{"formula": "amorphous oxide with a metal composition of In:Ga:Zn = 2:1:1", "case": "O vacancy (charge +1; the missing O was bonded to 4 In; nearest metals In at 1.9 Å, In at 2.3 Å, In at 2.5 Å, In at 2.7 Å and In at 3.6 Å)", "xc": "HSE06 on r2SCAN geometries", "remark": "not checked against measurements; a learned potential made the glass; this form is never the stable one in HSE06", "standard deviation σ of the entire In, Ga and H hyperfine pattern in ESR [mT]": 257.8, "rms width of the whole ESR spectrum from In, Ga and H hyperfine coupling with the dominant nucleus omitted [mT]": 41.0, "spin participation number divided by the number of atoms in the cell (N ≈ 170)": 0.047}